Computed values

formula, symmetry, system, functional, remark, result
Ga6AlN7, Cm, "V_N[0] (site 3 of 7), 28-atom cell, from the pure elements", DFT-r2SCAN, -, E_form 4.56 eV
In5Al3As8, Pm, "V_In[0] (site 2 of 5), 32-atom cell, from the pure elements", r²SCAN+D3(BJ), doubtful: it includes the strain energy of another functional's geometry, E_form 3.83 eV
Cr4AgZnTe8, F-43m, -, DFT-r2SCAN, -, lattice parameter a 11.45 Å; calculated density 6.204 g/cm3; ⟨dNN⟩ 2.699 Å; average distance between Te and its 4 nearest neighbours 2.732 Å
NaAg2AlF6, R-3, "Sr_Na, 1 in 4", OFR2, doubtful: it includes the strain energy of another functional's geometry, substitution energy E_sub -1.58 eV
Ge2SbTe4, C2/m, -, PET-OMat-S (machine-learned potential), without LO-TO splitting, highest optical phonon frequency at Γ 181 cm⁻¹
CdZn2S3, R3m, "Ga_Zn (site 1 of 2), 1 in 8", DFT-HSE06, doubtful: it includes the strain energy of another functional's geometry, substitution energy E_sub 1.73 eV
La6GeTe3S2, C2/m, -, SevenNet-l3i5 (machine-learned potential), -, ΔEf -1.69 eV per atom
413 MAX phase Ti4AlN3, -, "Pd_Al, 12.5% Pd", DFT-r2SCAN, -, lattice parameter a 2.978 Å; cell length c 23.45 Å; average distance from the impurity site to the 12 nearest atoms 2.904 Å; ΔV_atom/V_atom 0.011 %
Mg3CuAl3Ge2, P-62m, -, DFT (LDA), -, computed band-gap energy 0.00 eV
L12 TiCo3, Pm-3m, -, PBEsol+DMFT, -, maximum PM-phase persistent d-shell moment 0.370 Bohr magnetons; maximum short-time (τ = 0) d-shell moment 1.616 Bohr magnetons
TaNbCu3Al3, P4mm, "Li_Cu (next to 2 Al, 6 Cu, 2 Nb and 2 Ta), 1 in 12", DFT-HSE06, -, density of states within about 0.4 eV of the Fermi energy 0.408 states/eV per atom
Pb2HgS2I2, C2/m, "(010) surface, 11.1 Å film", HISS, -, ionization potential (IP) 6.60 eV
LiCNS, Pnma, "V_Li[0], 32-atom cell", B1WC, doubtful, net spin magnetic moment per cell 0.500 Bohr magnetons; largest single-site spin moment (m_max) 0.097 Bohr magnetons
ZnCr2Se4, Fd-3m, -, PET-OMat-S (machine-learned potential), -, volume 21.2 Å^3/atom
Ti4Mo3, -, "thin (10-11)-oriented layer, about 11 Å thick ({433} on the underlying cubic axes), with Nb for the outermost Ti", DFT-HSE06, -, density of states within about 0.2 eV of the Fermi energy 0.939 states/eV per atom
CaPb2Br6, C2/m, "free-standing 2D crystal, 1 layer", rVV10, -, ΔEf -1.49 eV per atom
Hf2AgS4, Fd-3m, -, optB88-vdW, -, density of states within about 0.4 eV of the Fermi energy 0.384 states/eV per atom
Lu5Ga3O, Fmmm, "V_Ga[0] (14-fold site), 36-atom cell", r²SCAN+rVV10, -, density of states within about 0.4 eV of the Fermi energy 0.565 states/eV per atom
BaNb2O6 (barium metaniobate), C2/m, "(010) surface plane, 7.8 Å film", DFT-PBEsol, -, surface energy 0.65 J/m^2
Sc2InAl2N5 (010) surface, Imm2, 4.4 Å film, DFT-HSE06, -, computed band-gap energy 2.69 eV
Ba2CaScTi2O9, P-3m1, -, DFT-PBEsol, -, elastic modulus C33 276.5 GPa; elastic modulus C44 88.27 GPa; maximum zone-centre vibrational frequency of the computational cell 736.4 cm⁻¹; Poisson's ratio (Voigt–Reuss–Hill average) 0.266; longitudinal wave speed cL in a polycrystal 7.292 km/s; transverse acoustic velocity vT in polycrystalline form 4.117 km/s
Ba2BiNbO6 (010) surface, C2/m, 12.0 Å film, DFT (LDA), -, EA 2.35 eV
SrTe2, I4/mcm, "neutral Sr vacancy, 48-atom cell, Te-rich", rev-vdW-DF2, -, E_form 0.64 eV
Mo3Pt2N, P4_132, -, MACE-MPA-0 (machine-learned potential), -, volume 13.6 Å^3/atom
Co2PtNi3, C2/m, "V_Pt[0], 36-atom cell, from the pure elements", DFT-PBEsol, -, E_form 2.18 eV
Zr3PtNi2Zn3, P31m, -, HISS, -, density of states within about 0.4 eV of the Fermi energy 0.516 states/eV per atom
Hf4C2SbAs, P-6m2, "Zr_Hf (site 1 of 2), 1 in 16", BEEF-vdW, -, substitution energy E_sub -0.05 eV
NbAu2 (10-10) surface, P6/mmm, 16.0 Å film, TASK, -, density of states within about 0.2 eV of the Fermi energy 0.579 states/eV per atom
VPt8, I4/mmm, -, MEAM (force field), -, volume 14.8 Å^3/atom
Mg6MnGa2, -, "thin (10-10)-oriented layer, about 14 Å thick (on the ordered crystal's own axes)", DFT-PBEsol, not the ground state, electron work function 3.87 eV
Mg3Cd5Se8, Pm, "As_Se (site 6 of 6), 1 in 16", B1WC, -, computed electronic gap between occupied and empty levels 1.074 eV; net spin magnetic moment per cell 1 Bohr magnetons; largest single-site spin moment (m_max) 0.288 Bohr magnetons
InAl5As5Sb, Cm, "Sb_As[0] (site 5 of 5), 36-atom cell", DFT-r2SCAN, -, average outward relaxation of the first-neighbor shell around the defect 0.137 Å; maximum host-atom displacement 0.149 Å